Computed values

Calculations on chemical (antisite) disorder in NiSi (space group Pnma) (long-range order parameter 0.50, where 1 is ordered and 0 random) with DFT (PBEsol) (remark: the lattice partly rebuilt itself on relaxing; a cell changed shape, which a film might not allow) yield a minimum Ni–Ni nearest-neighbor distance of 2.34 Å, a d<sub>min</sub>(Ni–Si) of 2.14 Å and a minimum Si–Si nearest-neighbor distance of 2.32 Å.